matlockite-type GdOCl (001) surface, top layer Cl, then Gd by DFT-r2SCAN -> γ_surf 0.20 J/m²
PbFCl-type NdSF (100) surface, top layer half a layer of NdSF, then NdSF by DFT-r2SCAN -> outward displacement of the outermost F atoms relative to the slab centre 1.12 Å, outward displacement of the outermost Nd atoms relative to the slab centre 0.06 Å, outward displacement of the outermost S atoms relative to the slab centre 0.00 Å
Sr2NiScPO3 (001) surface (space group P4/nmm), top layer O, then Sr by DFT-r2SCAN -> outward displacement of the outermost O atoms relative to the slab centre -0.02 Å
C8H40N4O16P4 (011) surface (space group P21/c), top layer H (out of 4 H), then CH2 (out of CH3O2), H (out of HN), half a layer of H, H, C, N (out of HN), HO2 (out of CH3O2), 2 H, H, 3 H (out of 4 H) and CO, from the bulk band edges by DFT-HSE06 -> ionization potential (IP) 6.95 eV
Ba2LaSbO6 (space group R-3), Sb(La) center, at the chemical potential limit most favorable to the defect by r2SCAN with HSE06 band edges -> formation energy at the VBM for charge state -4 18.25 eV
YBi(PO4)2 (space group I-4m2), Bi on Y's site by r2SCAN with HSE06 band edges (remark: further charges may be stable) -> no-phonon line energy for hole trapping by the defect in charge state -4 4.53 eV, relaxation energy for hole capture in charge state -4 0.88 eV, ⟨ħω⟩ (h⁺ capture, initial q = -4) 51 meV, lower bound on the HR factor for hole capture at charge -4 17.2, classical barrier ΔEb for non-radiative hole capture in the -4 charge state 3.76 eV, PL band maximum ħω_max for radiative capture of a VBM hole in charge state -4 3.65 eV
alpha-Si3N4 (space group P31c), interstitial Ta by r2SCAN with HSE06 band edges (remark: further charges may be stable) -> unpaired electron number in the q = +4 state 1, unpaired electron number in the q = +3 state 2, unpaired electron number in the q = +2 state 1, unpaired electron number in the q = +1 state 0.00, unpaired electron number in the q = -1 state 0.00, unpaired electron number in the q = -3 state 0.00
AuPS4 (space group P-1), (01-1) surface, ending in S over S and S by r2SCAN+rVV10 -> direction-averaged surface stress (tensile positive) 0.0 N/m